DFT results

formula, symmetry, system, theory, remark, result
NbRuP (niobium ruthenium phosphide), "Pnma, no. 62", "(001) surface, 14.3 Å thin film", BEEF-vdW, -, WF 4.20 eV
Cs2ZnCl3F2, "Amm2, no. 38", -, DFT (r2SCAN), -, electronic density of states near the Fermi level (within about 0.4 eV) 1.106 states/eV per atom
Ba2Zn3In2, C2/m, -, DFT (r2SCAN), -, electronic density of states near the Fermi level (within about 0.4 eV) 0.672 states/eV per atom
Al2S2Se, C2/m, -, SevenNet-l3i5+D3(BJ) (machine-learned potential), -, ΔHf -1.03 eV per atom
BaSr2RhO5 (barium strontium rhodium oxide), "Immm, no. 71", "(010) surface, 5.9 Å thin film", hybrid DFT (HSE06), -, ionization energy 4.14 eV
MgLa3In12, P4/mmm, -, DFT (r2SCAN), -, electronic density of states near the Fermi level (within about 0.4 eV) 0.414 states/eV per atom
TiV2Ir, Ama2, "(110) surface, 5.9 Å film", DFT (r2SCAN), -, WF 4.05 eV
CaPtP (calcium platinum phosphide), "P63/mmc, no. 194", "(11-20) surface, 8.0 Å thin film", rev-vdW-DF2, doubtful: it includes the strain energy of another functional's geometry, specific surface energy 1.36 J/m^2
ZnHfN2 (zinc hafnium nitride), "P3m1, no. 156", "C at the N position (CN) (6-fold site), 1 out of 18", DFT-PBEsol, "doubtful: the moment doesn't fit the electron count, so bands are partly filled on this k-mesh", total spin moment per cell 0.749 μB; largest local magnetic moment (spin contribution) 0.153 μB
Ti4BN2, Cmcm, "C substituting for N, 1 in 12", TM, doubtful: it includes the strain energy of another functional's geometry, substitution energy 1.97 eV
Pd10SeS, "P-1, no. 2", -, MS-B86bl, -, volume 14.9 Å³/atom
CsRb2IrO4, I-4m2, -, GW (G0W0@r2SCAN), -, theoretical energy gap between occupied and unoccupied states 2.173 eV